First-principles data

A neutral vacant niobium site (site 3 of 3) in Nb₇Pt (space group R3̄m) (32-atom cell, Pt-rich growth conditions) was studied in N12 (remark: doubtful: it includes the strain energy of another functional's geometry), where its formation energy E_f equals 3.42 eV. A neutral vacant bismuth site (site 1 of 3) in La₂RhBi₄ (space group P4̄m2) (pure-element reservoirs, 28-atom supercell) was studied in HSE06 hybrid DFT (remark: doubtful: it includes the strain energy of another functional's geometry), where its formation energy E_f equals 1.05 eV. Within r2SCAN meta-GGA, the neutral tellurium self-interstitial in SnGe₄Se₄Te (space group Cm) (pure-element reservoirs, 30-atom supercell) (remark: doubtful: it includes the strain energy of another functional's geometry) is found to have a formation energy E_f of 2.73 eV. The neutral tellurium self-interstitial in Pt₂Te₃ (space group R3̄c) (30-atom cell, Te-rich growth conditions) was studied in r2SCAN+D3(BJ)+SOC (remark: doubtful: it includes the strain energy of another functional's geometry), where its formation energy E_f equals 2.20 eV. Within r2SCAN meta-GGA, a neutral interstitial oxygen atom in Ta₂W₃MoN₆ (space group Cm) (pure-element reservoirs, 36-atom supercell) is found to have a formation energy E_f of 3.61 eV. A neutral Ga vacancy (site 5 of 5) in In2Ga5P2As5 (space group Cm) (42-atom cell, from the pure elements) was studied in DFT (PBEsol), where its formation energy E_f equals 3.18 eV. The neutral sulfur self-interstitial in BiSF (space group P6₃mc) (pure-element reservoirs, 24-atom supercell) was studied in HSE06 hybrid DFT (remark: doubtful: it includes the strain energy of another functional's geometry), where its formation energy E_f equals 1.03 eV. A neutral vacant arsenic site in AlB₄N₄As (space group I4̄m2) (pure-element reservoirs, 50-atom supercell) was studied in DFT-LDA (remark: doubtful: it includes the strain energy of another functional's geometry), where its formation energy E_f equals -2.28 eV. Within r2SCAN+D3(BJ)-ATM, a neutral vacant titanium site in NaBiTi₂O₆ (sodium bismuth titanate) (space group P4mm) (pure-element reservoirs, 40-atom supercell) is found to have a formation energy E_f of 12.84 eV. Within r2SCAN meta-GGA, a neutral nickel-on-aluminum antisite defect in NiAgAl₂ (space group P4/mmm) (pure-element reservoirs, 32-atom supercell) is found to have a formation energy E_f of 0.43 eV. A neutral interstitial hydrogen atom in SnSb₃ (space group Pmm2) (32-atom cell, Sn-rich growth conditions) was studied in r2SCAN meta-GGA, where its formation energy E_f equals 0.78 eV. A neutral vacant arsenic site (site 6 of 6) in In₃Ga₄PAs₆ (space group R3m) (pure-element reservoirs, 42-atom supercell) was studied in DFT (PBEsol) (remark: doubtful: it relaxed to a cell whose proportions differ from the given one's by over 8%), where its formation energy E_f equals 2.03 eV. A neutral gallium-on-antimony antisite defect in Ga₅As₄Sb (space group I4̄) (pure-element reservoirs, 40-atom supercell) was studied in DFT (PBEsol) (remark: doubtful), where its formation energy E_f equals 1.32 eV. A neutral vacant gallium site in Ba₃In₃Ga₂ (space group P6₃/mmc) (pure-element reservoirs, 32-atom supercell) was studied in PET-OMAD-S (machine-learned potential), where its formation energy E_f equals 1.10 eV. Within DFT (PBEsol), a neutral Co-on-Cr antisite in CrCo3 (space group P63/mmc) (24-atom cell, Co-rich) (remark: doubtful) is found to have a formation energy E_f of 0.39 eV. A neutral vacant iodine site in CoTeI (space group Pmmn) (pure-element reservoirs, 24-atom supercell) was studied in optB88-vdW (remark: doubtful: it includes the strain energy of another functional's geometry), where its formation energy E_f equals 2.01 eV. A neutral Cu-on-Co antisite in CoNi3Cu4 (space group Cmm2) (32-atom cell, from the pure elements) was studied in DFT (PBEsol), where its formation energy E_f equals -0.42 eV. Within revTPSS, a neutral Ga-on-Se antisite (next to 1 Ga and 3 In) in In3Ga3Se8 (space group R-3m) (28-atom cell, from the pure elements) (remark: doubtful: it includes the strain energy of another functional's geometry) is found to have a formation energy E_f of 1.60 eV. Within HSE06 hybrid DFT, a neutral interstitial boron atom in Ti₆Ga₂N (space group P4/mmm) (pure-element reservoirs, 36-atom supercell) (remark: doubtful: it includes the strain energy of another functional's geometry) is found to have a formation energy E_f of 0.12 eV. A neutral Bi-on-Te antisite (site 1 of 2) in Y4BiTe3 (space group I4/mmm) (40-atom cell, from the pure elements) was studied in TM (remark: doubtful: it includes the strain energy of another functional's geometry), where its formation energy E_f equals 0.76 eV. Within r2SCAN+D3(BJ), a neutral vacant aluminum site (site 2 of 2) in InGaAlAs₃ (space group C2) (pure-element reservoirs, 36-atom supercell) is found to have a formation energy E_f of 4.10 eV. Within r2SCAN meta-GGA, the neutral aluminum self-interstitial in Al₆PAs₅ (space group P4̄m2) (pure-element reservoirs, 48-atom supercell) is found to have a formation energy E_f of 4.29 eV. A neutral N vacancy (site 2 of 6) in Ga3Al4BN8 (space group Cm) (48-atom cell, from the pure elements) was studied in r2SCAN meta-GGA (remark: doubtful: the cell isn't fully relaxed), where its formation energy E_f equals 4.33 eV. A neutral vacant molybdenum site in Ta₂WMoN₄ (space group P2/m) (pure-element reservoirs, 32-atom supercell) was studied in HSE06 hybrid DFT (remark: doubtful: it includes the strain energy of another functional's geometry), where its formation energy E_f equals 0.67 eV. Within BLYP, a neutral vacant rubidium site in Cs₂RbGaF₆ (space group Fm3̄m) (pure-element reservoirs, 40-atom supercell) (remark: doubtful: it includes the strain energy of another functional's geometry) is found to have a formation energy E_f of 6.03 eV. A neutral vacant boron site (site 3 of 3) in Ga₂AlB₃As₆ (space group Cm) (pure-element reservoirs, 48-atom supercell) was studied in optPBE-vdW (remark: doubtful: it includes the strain energy of another functional's geometry), where its formation energy E_f equals 1.20 eV. A neutral Nb vacancy in Nb2WS5Se (space group Cm) (36-atom cell, from the pure elements) was studied in rev-vdW-DF2 (remark: doubtful: it includes the strain energy of another functional's geometry), where its formation energy E_f equals 6.08 eV. A neutral vacant carbon site (site 2 of 2) in Y₆C₃Se₂ (space group C2/m) (pure-element reservoirs, 33-atom supercell) was studied in DFT (PBEsol), where its formation energy E_f equals 1.27 eV. Within DFT (PBEsol), a neutral interstitial carbon atom in La₂AuGa₇ (space group P4̄m2) (pure-element reservoirs, 30-atom supercell) is found to have a formation energy E_f of 2.54 eV. A neutral S vacancy (site 1 of 2) in Cd4SSe3 (space group P3m1) (48-atom cell, from the pure elements) was studied in r2SCAN+SOC (remark: doubtful: it includes the strain energy of another functional's geometry), where its formation energy E_f equals 3.24 eV. A neutral antimony-on-phosphorus antisite defect in Sr₄SbP₂ (space group I4̄2d) (pure-element reservoirs, 28-atom supercell) was studied in r2SCAN+D3(BJ)-ATM, where its formation energy E_f equals 0.03 eV. A neutral sulfur-on-germanium antisite defect (site 7 of 7) in Ge₇S₂SeTe₄ (space group Cm) (pure-element reservoirs, 42-atom supercell) was studied in HSE06 hybrid DFT (remark: doubtful: it includes the strain energy of another functional's geometry), where its formation energy E_f equals 1.24 eV.